Computed values

Q: What does DFT (r2SCAN) give for the 24 Zn atoms in low-density a-InGaZnO₄ (ρ = 4.75 g/cm³) (defect-free, quenched sample 5) (remark: not checked against measurements; a learned potential made the glass)?
A: The mean initial-state Zn 1s BE shift of the 23 atoms with 4 O nearest neighbors (vs. the overall Zn mean) is -0.02 eV.

Q: What does DFT (r2SCAN) give for the 36 Zn atoms in amorphous In-Ga-Zn-O (In:Ga:Zn = 5:1:6) (defect-free, quenched sample 1) (remark: not checked against measurements; a learned potential made the glass)?
A: The mean initial-state Zn 1s BE shift of the 23 atoms with 4 O nearest neighbors (vs. the overall Zn mean) is 0.03 eV and the mean initial-state Zn 1s BE shift of the 11 atoms with 5 O nearest neighbors (vs. the overall Zn mean) is -0.19 eV.